[PBE] W2MoGeSi5 (Cm): density of states within about 0.2 eV of the Fermi level = 0.112 states/eV per atom
[PBE] In3AlAs4 (R3m), +0.75% biaxial strain in the (0001) plane: volume = 28.3 Å³ per atom
[HSE06@PBE] PbSi5N8 (Pm), on the lattice of GeSi5N8: theoretical band gap = 2.92 eV
[PBE] ordered Ge0.5Si0.5O2 (F-43m): volume = 19.2 Å³ per atom
[PBEsol] Nb3WO8 (Immm): lattice constant a = 5.660 Å, lattice constant b = 6.967 Å, lattice constant c = 6.990 Å, density = 7.116 g/cm³, mean distance to the nearest neighbour = 1.998 Å, shortest distance from Nb to its first shell of neighbours = 1.995 Å
[PBE] HfTa3C2N2 (P3m1), -2.4% uniaxial strain along [0001], other dimensions held: mean distance to the nearest neighbour = 2.247 Å, shortest distance from C to its first shell of neighbours = 2.214 Å, longest distance from C to its first shell of neighbours = 2.282 Å
[HSE06] HfZr3O8 (P-4m2), -1.6% biaxial strain in the (001) plane: theoretical band gap = 5.92 eV
[r2SCAN] NbO2 (I41/a): volume = 11.7 Å³ per atom
[MACE-MPA-0 (machine-learned potential)] K2CoNiF6 (P4/mmm): bulk modulus = 61 GPa
[MACE-MPA-0 (machine-learned potential)] CoPdCu (P3m1): elastic constant C44 = 58.06 GPa, Poisson's ratio (Hill average) = 0.323, longitudinal speed of sound in a polycrystal = 5.054 km/s, transverse speed of sound in a polycrystal = 2.585 km/s, elastic Debye temperature = 365.9 K
[PBEsol] HfSn (Pnma) (remark: doubtful): density of states within about 0.2 eV of the Fermi level = 0.241 states/eV per atom
[WC] TiNbV2N4 (P3m1): density of states within about 0.2 eV of the Fermi level = 0.458 states/eV per atom